Calculated properties

Within LAK on r2SCAN geometries, an In atom (neighbours O at 2.07, 2.15, 2.19, 2.19, 2.20 and 2.48 Å; nearest metal Zn at 2.91 Å; 5.59 Å from the defect) at an O vacancy with one H 2.7 Å away (charge 0; as H on metal; the missing O was bonded to 2 In and 2 Zn; the metals nearest to the vacant site are In at 2.0 Å, Zn at 2.0 Å, In at 2.2 Å, Zn at 2.7 Å and Ga at 3.6 Å) in non-crystalline In–Ga–Zn oxide with [In]:[Ga]:[Zn] = 5:1:6 (remark: not checked against measurements; a learned potential made the glass; the isotropic part lacks core polarization; this form is never the stable one in HSE06) is found to have an isotropic part of the ¹¹⁵In hyperfine tensor of 41.3 MHz, a ¹¹⁵In A-tensor principal value (smallest by absolute value) of 38.0 MHz, a principal hyperfine parameter Aii of ¹¹⁵In (second largest in magnitude) of 38.3 MHz and a largest-magnitude principal value of the ¹¹⁵In hyperfine tensor of 47.7 MHz.
Within LAK on r2SCAN geometries, an In atom (neighbours O at 2.12, 2.14, 2.15, 2.16, 2.25 and 2.29 Å; nearest metal Ga at 3.17 Å; 4.9 Å from the defect) at an O vacancy holding one H (charge 0; as H on metal; the missing O was bonded to 2 In and 1 Zn; nearest metals In at 1.9 Å, In at 2.1 Å, Zn at 2.1 Å, Ga at 3.3 Å and Zn at 3.4 Å) in InGaZnO4 (amorphous, quench rate = 3 K/ps) (remark: not checked against measurements; a learned potential made the glass; it may ionize in a larger cell; the isotropic part lacks core polarization; this form is never the stable one in HSE06) is found to have an isotropic part of the ¹¹⁵In hyperfine tensor of 208 MHz, a ¹¹⁵In A-tensor principal value (smallest by absolute value) of 203 MHz, a principal hyperfine parameter Aii of ¹¹⁵In (second largest in magnitude) of 204 MHz and a largest-magnitude principal value of the ¹¹⁵In hyperfine tensor of 218 MHz.
An In atom (neighbours O at 2.13, 2.13, 2.14, 2.28 and 2.31 Å; nearest metal Zn at 2.97 Å; 2.2 Å from the defect) at an O vacancy with one H 2.0 Å away (charge 0; as H on metal; the missing O was bonded to 2 In and 2 Zn; the metals nearest to the vacant site are Zn at 1.9 Å, In at 2.0 Å, In at 2.2 Å, Zn at 3.0 Å and Zn at 3.3 Å) in amorphous In-Zn-O with In:Zn = 1:2 was studied in LAK on r2SCAN geometries (remark: not checked against measurements; a learned potential made the glass; it may ionize in a larger cell; the isotropic part lacks core polarization; this form is never the stable one in HSE06), where its isotropic part of the ¹¹⁵In hyperfine tensor equals 521 MHz, its ¹¹⁵In A-tensor principal value (smallest by absolute value) equals 492 MHz, its principal hyperfine parameter Aii of ¹¹⁵In (second largest in magnitude) equals 492 MHz and its largest-magnitude principal value of the ¹¹⁵In hyperfine tensor equals 579 MHz.
Within LAK on r2SCAN geometries, an In atom (neighbours O at 2.06, 2.13, 2.17, 2.22 and 2.24 Å; H at 2.27 Å; nearest metal Ga at 3.18 Å; 2.27 Å from the defect) at an O vacancy holding one H (charge 0; as H on metal; the missing O was bonded to 3 Ga; nearest metals Ga at 1.6 Å, Ga at 1.9 Å, Ga at 2.3 Å, In at 3.3 Å and In at 3.7 Å) in amorphous In-Ga-O with In:Ga = 1:2 (remark: not checked against measurements; a learned potential made the glass; it may ionize in a larger cell; the isotropic part lacks core polarization; this form is never the stable one in HSE06) is found to have an isotropic part of the ¹¹⁵In hyperfine tensor of 167 MHz, a ¹¹⁵In A-tensor principal value (smallest by absolute value) of 156 MHz, a principal hyperfine parameter Aii of ¹¹⁵In (second largest in magnitude) of 157 MHz and a largest-magnitude principal value of the ¹¹⁵In hyperfine tensor of 188 MHz.
Within r²SCAN, an In atom (neighbours O at 2.08, 2.09, 2.10 and 2.18 Å; nearest metal Ga at 2.96 Å; 1.67 Å from the defect) with the most spin in its sphere at an O vacancy with one H 4.0 Å away (charge 0; as H on metal; the missing O was bonded to 2 In and 2 Ga; the metals nearest to the vacant site are In at 1.7 Å, Zn at 1.8 Å, Ga at 2.2 Å, Ga at 3.2 Å and Ga at 3.6 Å) in non-crystalline In–Ga–Zn oxide with [In]:[Ga]:[Zn] = 2:3:1 (remark: not checked against measurements; a learned potential made the glass; it may ionize in a larger cell; this method's Ga and In couplings were 30 to 70% too small in two measured radicals; the isotropic part lacks core polarization; this form is never the stable one in HSE06) is found to have an isotropic part of the ¹¹⁵In hyperfine tensor of 1650 MHz, a ¹¹⁵In A-tensor principal value (smallest by absolute value) of 1578 MHz, a principal hyperfine parameter Aii of ¹¹⁵In (second largest in magnitude) of 1587 MHz and a largest-magnitude principal value of the ¹¹⁵In hyperfine tensor of 1785 MHz.